First-principles data

- gaseous B(NMe2)(OiPr)2: PBE0-D3(BJ) molecular dipole moment 0.91 D, E$_{HOMO}$ -6.35 eV, theoretical E$_{LUMO}$ − E$_{HOMO}$ 6.13 eV, zero point energy 750.7 kJ mol⁻¹, molar entropy under standard conditions of pressure, 298 K 513 J/(mol K), harmonic wavenumber of the most intense infrared absorption 1234 cm⁻¹
- amorphous Si3N4 with 4.3 NH2 and 4.3 NH per nm², F atom (in C2F3O2; bonded to C; one of 3 alike) of reacted CF3COOH (split into C2F3O2 (on Si) and H (on N)), coverage 0.86 per nm²: HSE06 ΔSCF on r2SCAN+rVV10 geometries (remark: not checked against measurements; one small patch, and a learned potential made the glass; the surface is metastable, as it has a lower form; other products may be lower) chemical shift ΔE$_b$ of the fluorine 1s binding energy relative to fluorine bonded to carbon in CF$_3$COOH vapour -1.68 eV
- Be–Au pair (neutral atoms, isolated), lowest electronic state found, relative to the separate atoms: scalar-relativistic MP2 (remark: not checked against measurements) interatomic potential energy U(r) at r = 0.45 Å 703.6 eV, interatomic potential energy U(r) at r = 0.5 Å 517.1 eV, interatomic potential energy U(r) at r = 0.6 Å 296.6 eV, interatomic potential energy U(r) at r = 0.7 Å 179.0 eV, interatomic potential energy U(r) at r = 0.8 Å 110.0 eV, interatomic potential energy U(r) at r = 0.9 Å 66.96 eV
- the reaction W(N(CH3)2)* + H* → W* + HN(CH3)2* on W(110): harmonic transition-state theory on RPBE//rev-vdW-DF2 (remark: the saddle is only one stage's, and another may be higher; DFT didn't follow the whole path) 200 °C forward rate constant per site at unit coverages, log10(k/s⁻¹) 1.6, 300 °C forward rate constant per site at unit coverages, log10(k/s⁻¹) 3.7, 400 °C forward rate constant per site at unit coverages, log10(k/s⁻¹) 5.2, lg(k$_{rev}$/s⁻¹) at 300 °C, site-normalised, unit coverages 8.5
- Cu–Hf pair (neutral atoms, isolated), lowest electronic state found, classical scattering by the repulsive part of the potential, by centre-of-mass energy: scalar-relativistic PBE0 (remark: not checked against measurements) σ$_m$ at 100 eV 4.10 Å², σ$_m$ at 300 eV 2.67 Å², σ$_m$ at 1000 eV 1.56 Å², σ$_m$ at 3000 eV 0.881 Å²
- fluorinated ($\bar{1}$11)-oriented slab of monoclinic ZrO$_2$ with 18.0 × 10¹⁴ fluorine atoms per cm², reaction Zr* + F* + Sn(acac)2(g) → Zr(acac)* + SnF(acac)(g) at a top Zr atom (originally bonded to already come out onto the surface, 6.4 Å from its site, and has 6 F), in a rebuilt form of the surface, 1.33 nm² cell: rev-vdW-DF2//r2SCAN+rVV10 (remark: not checked against measurements; includes a rearrangement of the surface; the surface has many rebuilt forms, and lower ones may exist; the surface is metastable, as it has a lower form) reaction energy of the ligand uptake step -1.00 eV
- amorphous sp²-bonded BN, one He atom, at one cell's lowest site, centred 2.76 Å from the nearest atom of the undisturbed glass, closest contact He to B 2.76 Å, at rest: r2SCAN+rVV10 (remark: the glass is a bond-switching model) harmonic vibrational frequency of the guest's highest mode with the glass atoms frozen 200 cm⁻¹, 2nd highest harmonic frequency from the guest-only partial Hessian 160 cm⁻¹, 3rd highest harmonic normal-mode frequency of the gas species with the glass network fixed 70 cm⁻¹
- clean (111) surface of iridium, I atom (in HfI3; bonded to Hf, and to Ir of the surface; one of 3 alike) of reacted HfI4 (split into HfI3 (on Ir) and I (on Ir)), coverage 0.98 per nm²: r2SCAN on r2SCAN+rVV10 geometries (remark: other products may be lower) ground-state QTAIM charge of I -0.36 e, final-state Bader charge of I, including the core-hole charge 0.03 e, Bader electrons gained by the adsorbate upon core-hole creation (overestimates the charge transfer) 0.76